First-principles data

| Crystal | Space group | System | Method | Result |
|---|---|---|---|---|
| Hf5Te4(101) surface | I4/m | 10.5 Å film | r²SCAN+D3(BJ) | WF 3.65 eV |
| V2IrCoGe2 | Pm | Ru substituting for Ir (site 3 of 4), 1 in 8 | PET-OMat-S (machine-learned potential) | substitution energy E_sub 0.84 eV |
| ZnRh2Y2(010) surface | C2/c | 5.3 Å film | r²SCAN+SOC | WF 3.16 eV |
| Ti2In2O7(110) surface | C2/m | 15.6 Å film | HSE06 | calculated band gap E_g 4.53 eV |